Simulation summary

- Cs₃Cd₂PaO₆ (cesium cadmium protactinium oxide) (P-3m1, trigonal): r²SCAN shifted to the HSE06 gap optical absorption edge at 1 μm⁻¹ (direct transitions only) 3.52 eV, theoretical excess of the optical onset over the energy gap 0.65 eV, optical absorption edge at 10 μm⁻¹ (direct transitions only) 3.73 eV, direct absorption coefficient at 589 nm 0.00 per μm, theoretical maximum power conversion efficiency of a 0.5 μm thick solar cell from direct absorption 1.2 %
- HgCo(SCN)4 (I-4): r²SCAN shifted to the HSE06 gap optical absorption edge at 1 μm⁻¹ (direct transitions only) 3.52 eV, theoretical excess of the optical onset over the energy gap 0.19 eV, optical absorption edge at 10 μm⁻¹ (direct transitions only) 3.55 eV, direct absorption coefficient at 589 nm 0.00 per μm, theoretical maximum power conversion efficiency of a 0.5 μm thick solar cell from direct absorption 1.1 %
- Cs2HgCl4 (Pnma): r²SCAN+rVV10 shifted to the HSE06 gap optical absorption edge at 1 μm⁻¹ (direct transitions only) 4.27 eV, theoretical excess of the optical onset over the energy gap 0.03 eV, optical absorption edge at 10 μm⁻¹ (direct transitions only) 4.67 eV, direct absorption coefficient at 589 nm 0.00 per μm, theoretical maximum power conversion efficiency of a 0.5 μm thick solar cell from direct absorption 0.0 %
- NaSb(SO₄)₂ (C2/m, monoclinic): r²SCAN shifted to the HSE06 gap optical absorption edge at 1 μm⁻¹ (direct transitions only) 4.84 eV, theoretical excess of the optical onset over the energy gap 0.08 eV, optical absorption edge at 10 μm⁻¹ (direct transitions only) 4.85 eV, direct absorption coefficient at 589 nm 0.00 per μm, theoretical maximum power conversion efficiency of a 0.5 μm thick solar cell from direct absorption 0.0 %
- AgTiF₆ (silver titanium fluoride) (C2/m, monoclinic): r²SCAN+rVV10 shifted to the HSE06 gap optical absorption edge at 1 μm⁻¹ (direct transitions only) 3.14 eV, theoretical excess of the optical onset over the energy gap 0.03 eV, optical absorption edge at 10 μm⁻¹ (direct transitions only) 3.35 eV, direct absorption coefficient at 589 nm 0.00 per μm, theoretical maximum power conversion efficiency of a 0.5 μm thick solar cell from direct absorption 2.9 %
- Tl₂Zr(PO₄)₂ (P-3, trigonal): r²SCAN shifted to the HSE06 gap optical absorption edge at 1 μm⁻¹ (direct transitions only) 5.30 eV, theoretical excess of the optical onset over the energy gap 0.04 eV, optical absorption edge at 10 μm⁻¹ (direct transitions only) 5.48 eV, direct absorption coefficient at 589 nm 0.00 per μm, theoretical maximum power conversion efficiency of a 0.5 μm thick solar cell from direct absorption 0.0 %
- C₇H₄ONBr (P2₁, monoclinic): r²SCAN+rVV10 shifted to the HSE06 gap optical absorption edge at 1 μm⁻¹ (direct transitions only) 3.50 eV, theoretical excess of the optical onset over the energy gap 0.00 eV, optical absorption edge at 10 μm⁻¹ (direct transitions only) 3.54 eV, direct absorption coefficient at 589 nm 0.00 per μm, theoretical maximum power conversion efficiency of a 0.5 μm thick solar cell from direct absorption 1.2 %
- TlCrGe2Cl8 (P-3): r²SCAN+U+rVV10 shifted to the HSE06 gap optical absorption edge at 1 μm⁻¹ (direct transitions only) 3.27 eV, theoretical excess of the optical onset over the energy gap 0.20 eV, optical absorption edge at 10 μm⁻¹ (direct transitions only) 4.31 eV, direct absorption coefficient at 589 nm 0.00 per μm, theoretical maximum power conversion efficiency of a 0.5 μm thick solar cell from direct absorption 1.9 %
- Sr(N₃)Cl (P2₁/m, monoclinic): r²SCAN shifted to the HSE06 gap optical absorption edge at 1 μm⁻¹ (direct transitions only) 5.79 eV, theoretical excess of the optical onset over the energy gap 0.20 eV, optical absorption edge at 10 μm⁻¹ (direct transitions only) 6.02 eV, direct absorption coefficient at 589 nm 0.00 per μm, theoretical maximum power conversion efficiency of a 0.5 μm thick solar cell from direct absorption 0.0 %
- Li2ZrBr6 (P-31m): r²SCAN+rVV10 shifted to the HSE06 gap optical absorption edge at 1 μm⁻¹ (direct transitions only) 3.88 eV, theoretical excess of the optical onset over the energy gap 0.08 eV, optical absorption edge at 10 μm⁻¹ (direct transitions only) 4.06 eV, direct absorption coefficient at 589 nm 0.00 per μm, theoretical maximum power conversion efficiency of a 0.5 μm thick solar cell from direct absorption 0.1 %
- RbCo₂SbBr₈ (R-3, rhombohedral): r²SCAN+U+rVV10 shifted to the HSE06 gap optical absorption edge at 1 μm⁻¹ (direct transitions only) 3.30 eV, theoretical excess of the optical onset over the energy gap 0.04 eV, optical absorption edge at 10 μm⁻¹ (direct transitions only) 3.47 eV, direct absorption coefficient at 589 nm 0.00 per μm, theoretical maximum power conversion efficiency of a 0.5 μm thick solar cell from direct absorption 2.2 %
- SrPtUO6 (P-31c): r²SCAN shifted to the HSE06 gap optical absorption edge at 1 μm⁻¹ (direct transitions only) 3.45 eV, theoretical excess of the optical onset over the energy gap 0.36 eV, optical absorption edge at 10 μm⁻¹ (direct transitions only) 4.17 eV, direct absorption coefficient at 589 nm 0.00 per μm, theoretical maximum power conversion efficiency of a 0.5 μm thick solar cell from direct absorption 1.6 %